{"formula": "R-3m RbLaS2(0001) on P63/mmc BN(0001)", "xc": "r²SCAN+rVV10 with HSE06 band edges", "valence band step from BN to RbLaS2 [eV]": 3.70, "conduction band step from BN to RbLaS2 [eV]": 1.61}
{"formula": "cubic Ge (110)/cubic MgTe2 (110) interface", "xc": "r²SCAN+rVV10 with HSE06 band edges", "valence band step from MgTe2 to Ge [eV]": 1.35, "conduction band step from MgTe2 to Ge [eV]": 0.277}
{"formula": "P63/mmc BN(0001) on C2/m Sc2Si2O7(110)", "xc": "r²SCAN+rVV10 with HSE06 band edges", "valence band step from Sc2Si2O7 to BN [eV]": 1.74, "conduction band step from Sc2Si2O7 to BN [eV]": 0.868}
{"formula": "tetragonal MgF2 (110)/cubic SrTiO3 (100) interface", "xc": "r²SCAN+rVV10 with HSE06 band edges", "valence band step from SrTiO3 to MgF2 [eV]": -3.35, "conduction band step from SrTiO3 to MgF2 [eV]": 2.95}
{"formula": "tetragonal MgAs4 (100)/cubic ZnSe (110) interface", "xc": "r²SCAN+rVV10 with HSE06 band edges", "valence band step from ZnSe to MgAs4 [eV]": 1.03, "conduction band step from ZnSe to MgAs4 [eV]": 0.0892}
{"formula": "defect chalcopyrite ZnAl2Te4 (100)/hexagonal InGaO3 (11-20) interface", "xc": "r²SCAN+rVV10 with HSE06 band edges", "valence band step from InGaO3 to ZnAl2Te4 [eV]": 0.729, "conduction band step from InGaO3 to ZnAl2Te4 [eV]": -0.371}
{"formula": "Fm-3m LiCl(100) on I4mm BaSrTi2O6(110) [perovskite (100)]", "xc": "r²SCAN+rVV10 with HSE06 band edges", "valence band step from BaSrTi2O6 to LiCl [eV]": -0.455, "conduction band step from BaSrTi2O6 to LiCl [eV]": 4.13}
{"formula": "rutile CoF2 (100)/tetragonal Ga2AsP (100) [zincblende (110)] interface", "xc": "r²SCAN+rVV10 with HSE06 band edges", "valence band step from Ga2AsP to CoF2 [eV]": -2.14, "conduction band step from Ga2AsP to CoF2 [eV]": 1.07}
{"formula": "layered antiperovskite Na4OI2 (001)/orthorhombic GeS (100) interface", "xc": "r²SCAN+rVV10 with HSE06 band edges", "valence band step from GeS to Na4OI2 [eV]": -0.439, "conduction band step from GeS to Na4OI2 [eV]": 1.60}
{"formula": "tetragonal InGaSb2 (100) [zincblende (110)]/perovskite YScO3 (001) interface, fit 2", "xc": "r²SCAN+rVV10 with HSE06 band edges", "valence band step from YScO3 to InGaSb2 [eV]": 3.42, "conduction band step from YScO3 to InGaSb2 [eV]": -2.77}
{"formula": "SnSe (100) [Pnma]/tetragonal TlInSe2 (100) interface", "xc": "r²SCAN+rVV10 with HSE06 band edges", "valence band step from TlInSe2 to SnSe [eV]": 0.884, "conduction band step from TlInSe2 to SnSe [eV]": 0.918}
{"formula": "Fm-3m Ba2MgWO6(110) on F-43m InP(110)", "xc": "r²SCAN+rVV10 with HSE06 band edges", "valence band step from InP to Ba2MgWO6 [eV]": -2.43, "conduction band step from InP to Ba2MgWO6 [eV]": 0.477}
{"formula": "cubic CsAu (110)/cubic BaSnO3 (110) interface", "xc": "r²SCAN+rVV10 with HSE06 band edges", "valence band step from BaSnO3 to CsAu [eV]": 2.12, "conduction band step from BaSnO3 to CsAu [eV]": 0.607}
{"formula": "hexagonal MoSe2 (0001)/cubic BeS (110) interface, fit 2", "xc": "r²SCAN+rVV10 with HSE06 band edges", "valence band step from BeS to MoSe2 [eV]": 1.70, "conduction band step from BeS to MoSe2 [eV]": -0.978}
{"formula": "cubic ZrO2 (111)/cubic HfO2 (111) interface", "xc": "r²SCAN+rVV10 with HSE06 band edges", "valence band step from HfO2 to ZrO2 [eV]": -0.135, "conduction band step from HfO2 to ZrO2 [eV]": -0.571}
{"formula": "P42/ncm AuI(001) on Pn-3m Cu2O(111)", "xc": "r²SCAN+rVV10 with HSE06 band edges", "valence band step from Cu2O to AuI [eV]": -0.105, "conduction band step from Cu2O to AuI [eV]": 0.0446}
{"formula": "cubic ZrOS (100)/tetragonal ZrO2 (001) interface", "xc": "r²SCAN+rVV10 with HSE06 band edges", "valence band step from ZrO2 to ZrOS [eV]": 2.08, "conduction band step from ZrO2 to ZrOS [eV]": -0.126}
{"formula": "rhombohedral InSe (0001)/rhombohedral RbHoSe2 (11-20) interface, fit 2", "xc": "r²SCAN+rVV10 with HSE06 band edges", "remark": "4f levels left out", "valence band step from RbHoSe2 to InSe [eV]": -0.457, "conduction band step from RbHoSe2 to InSe [eV]": -1.90}
{"formula": "cubic MgRh2O4 (100)/cubic Si (100) interface", "xc": "r²SCAN+rVV10 with HSE06 band edges", "valence band step from Si to MgRh2O4 [eV]": -0.869, "conduction band step from Si to MgRh2O4 [eV]": 1.13}
{"formula": "hexagonal MoSe2 (0001)/orthorhombic CaB2O4 (001) interface", "xc": "r²SCAN+rVV10 with HSE06 band edges", "valence band step from CaB2O4 to MoSe2 [eV]": 2.02, "conduction band step from CaB2O4 to MoSe2 [eV]": -3.80}
{"formula": "tetragonal Si3Ge (112) [diamond structure (110)]/antifluorite Na2O (110) interface", "xc": "r²SCAN+rVV10 with HSE06 band edges", "valence band step from Na2O to Si3Ge [eV]": 3.46, "conduction band step from Na2O to Si3Ge [eV]": 0.690}
{"formula": "CsCl-type TlCl (100)/kesterite Cu2ZnSnS4 (100) interface", "xc": "r²SCAN+rVV10 with HSE06 band edges", "valence band step from Cu2ZnSnS4 to TlCl [eV]": -0.579, "conduction band step from Cu2ZnSnS4 to TlCl [eV]": 0.357}
{"formula": "F-43m GaP(110) on Pnma SrTa2O6(100)", "xc": "r²SCAN+rVV10 with HSE06 band edges", "valence band step from SrTa2O6 to GaP [eV]": 4.19, "conduction band step from SrTa2O6 to GaP [eV]": 1.60}
{"formula": "cubic MgSe2 (100)/tetragonal BaTiO3 (100) interface", "xc": "r²SCAN+rVV10 with HSE06 band edges", "valence band step from BaTiO3 to MgSe2 [eV]": 2.17, "conduction band step from BaTiO3 to MgSe2 [eV]": 1.55}
{"formula": "tetragonal Th2N2Te (102)/cubic GaAs (100) interface, fit 4", "xc": "r²SCAN+rVV10 with HSE06 band edges", "valence band step from GaAs to Th2N2Te [eV]": -0.512, "conduction band step from GaAs to Th2N2Te [eV]": 0.228}
{"formula": "cubic C (110)/trigonal SiO2 (10-10) interface, fit 3", "xc": "r²SCAN+rVV10 with HSE06 band edges", "valence band step from SiO2 to C [eV]": 2.65, "conduction band step from SiO2 to C [eV]": 0.0949}
{"formula": "phase III KNO3 (11-20)/orthorhombic Ba2ZnSb2 (010) interface", "xc": "r²SCAN+rVV10 with HSE06 band edges", "valence band step from Ba2ZnSb2 to KNO3 [eV]": -4.64, "conduction band step from Ba2ZnSb2 to KNO3 [eV]": -0.202}
{"formula": "hexagonal WSe2 (0001)/rhombohedral NaYS2 (10-14) interface", "xc": "r²SCAN+rVV10 with HSE06 band edges", "valence band step from NaYS2 to WSe2 [eV]": 0.724, "conduction band step from NaYS2 to WSe2 [eV]": -1.04}
{"formula": "trigonal Ge2Sb2Te5 (0001)/tetragonal HfO2 (001) interface, fit 2", "xc": "r²SCAN+rVV10 with HSE06 band edges", "valence band step from HfO2 to Ge2Sb2Te5 [eV]": 4.02, "conduction band step from HfO2 to Ge2Sb2Te5 [eV]": -1.96}
{"formula": "hexagonal BaAgSb (10-10)/cubic antiperovskite Ca3PN (100) interface", "xc": "r²SCAN+rVV10 with HSE06 band edges", "valence band step from Ca3PN to BaAgSb [eV]": 0.946, "conduction band step from Ca3PN to BaAgSb [eV]": -0.318}
{"formula": "wolframite InNbO4 (010)/brownmillerite-type Ca2Al2O5 (010) interface", "xc": "r²SCAN+rVV10 with HSE06 band edges", "valence band step from Ca2Al2O5 to InNbO4 [eV]": -0.982, "conduction band step from Ca2Al2O5 to InNbO4 [eV]": -1.40}
{"formula": "monoclinic MgV2O6 (001)/orthorhombic Ca3GeO (100) interface", "xc": "r²SCAN+rVV10 with HSE06 band edges", "valence band step from Ca3GeO to MgV2O6 [eV]": -3.83, "conduction band step from Ca3GeO to MgV2O6 [eV]": -0.462}